formula & case & method & remark & result \\
\hline
gas-phase reaction Al(CH3O)Cl2 → Al(HCHO)Cl2 + H & - & CCSD(T)//PBE0-D3(BJ) & not checked against measurements & reaction enthalpy Δ$_{r}$H at T = 298 K 402.5 kJ mol⁻¹ \\
metathesis reaction SiH(CH$_{3}$)$_{3}$ + SiH$_{2}$Cl$_{2}$ → SiCl(CH$_{3}$)$_{3}$ + SiH$_{3}$Cl in the gas phase & - & PW6B95-D3(BJ)//ωB97X-D3(BJ) & not checked against measurements & enthalpy change of the reaction at 298 K -19.8 kJ mol⁻¹ \\
metathesis reaction ZrF$_{4}$ + AlH(CH$_{3}$)$_{2}$ → ZrHF$_{3}$ + Al(CH$_{3}$)$_{2}$F in the gas phase & - & CCSD(T)//ωB97X-D3(BJ) & not checked against measurements & enthalpy change of the reaction at 298 K 22.9 kJ mol⁻¹ \\
gas-phase reaction Mn(iPr-amd)2 + H2O → Mn(OH)(iPr-amd) + HiPr-amd & iPr-amd: N,N'-diisopropylacetamidinato & ωB97M-V//PBE0-D3(BJ) & not checked against measurements & reaction enthalpy ΔH$_{r}$ at T = 298 K 53.7 kJ mol⁻¹; ΔG$_{rxn}$ at 298 K and 1 bar 38 kJ mol⁻¹; ΔG$_{rxn}$ at 500 K and 1 bar 25 kJ mol⁻¹; ΔG$_{rxn}$ at 700 K and 1 bar 11 kJ mol⁻¹ \\